Compound & Symmetry & Case & Functional & Remark & Fermi contact term for ⁶⁹Ga [MHz] & ⁶⁹Ga anisotropic hyperfine parameter b (A∥ = a + 2b) [MHz] \\
\hline
beta-gallium sesquioxide & #12 & Li substituting for Ga (Li$_{\mathrm{Ga}}$), charge -1, spin 1/2, on the Ga site with 4 O at a mean 1.84 Å, about Cs symmetry, nucleus: Ga with 6 O at 1.93 to 2.12 Å, 4.7 Å from the atom with the most spin, mean of 2 alike & r²SCAN on HSE06 geometries & the isotropic part lacks core polarization; in a test radical the isotropic part was over 25% off the all-electron value & -4.36 & 0.39 \\